DFT results

[DD-PBE0 on HSE06 geometries] zinc-blende SiC, interstitial hydrogen atom neighboring a silicon vacancy defect, 3C polytype, charge 0, spin 3/2, about C3v symmetry, nucleus: C with 1 H at 1.10 Å and 3 Si at 1.87 Å, 3.34 Å from the atom with the most spin (remark: a state with opposed spins is lower; not HSE06's ground state): isotropic ¹³C hyperfine coupling a = 5.36 MHz, axial ¹³C hyperfine coupling b (A∥ = a + 2b) = 1.81 MHz, net spin on the atom (in its Voronoi cell) = 0.042 electrons
[PBEsol on HSE06 geometries] diamond (C), vacancy neighboring the vacancy, charge 0, spin 1, about C2 symmetry, nucleus: C with 4 C at 1.54 to 1.56 Å, 4.4 Å from the atom with the most spin, mean of 2 alike (remark: the ground state is unsure; may be spin-contaminated): isotropic ¹³C hyperfine coupling a = 3.90 MHz, axial ¹³C hyperfine coupling b (A∥ = a + 2b) = 0.48 MHz, net spin on the atom (in its Voronoi cell) = 0.008 electrons